double perovskite CaIrO6Sr2 | HSE06 hybrid DFT | calculated band gap 1.81 eV
thorium molybdate (ThMo2O8) (P2_1/c) | r2SCAN meta-GGA | magnetic moment 0.00 μB per atom
CuNi2Si (P4/mmm) | derived from r²SCAN, and from the RPA on the lowest face (on RPBE's orbitals, with r²SCAN's relaxation) | ratio of shear modulus times atomic spacing to surface energy by the RPA 7.4
Hf3ZrO8 (P-1), (11-2) surface | r²SCAN+rVV10 | semilocal electron affinity 2.81 eV | semilocal ionisation energy 7.24 eV
AuNZr2 (P6_3/mmc) | r2SCAN meta-GGA | magnetic moment 0.00 μB per atom
nickel ferrite (NiFe2O4) (P4_122) | HSE06 hybrid DFT | calculated least direct gap 3.52 eV
PrRu2Si2 (Fddd), (111) slab | r2SCAN meta-GGA | work function 3.40 eV
Ra2Nb2O7 (Cmc21) | r²SCAN+rVV10 | density 7.24 g/cm³ | energy above competing phases 26 meV/atom | cohesive energy 6.47 eV/atom
Bi31GdO16Se32 (P1) | r²SCAN+rVV10 (remark: the magnetic order is undecided) | largest atomic moment 6.84 μB
strontium pyroniobate (Sr2Nb2O7) (P4_12_12) | r²SCAN+rVV10 | density 5.23 g/cm³ | cohesive energy 6.58 eV/atom; vs measured: Sr2Nb2O7 (Cmc21): density 5.1 g/cm³ (X-ray density)
strontium tungstate (SrWO4) (Cmc2_1) | HSE06 hybrid DFT | calculated least direct gap 4.05 eV
MgNTi2 (P-3m1), (0001) slab | r2SCAN meta-GGA (remark: on (0001), next to Mg) | energy of H2O's fragments side by side in r2SCAN -2.55 eV